Q: What does PBEsol0 give for Rh2As2SeS (space group Pm) (remark: doubtful: it includes the strain energy of another functional's geometry)?
A: The energy of mixing from RhAsS and RhAsSe in the Pmn21 structure is 11.92 meV/atom.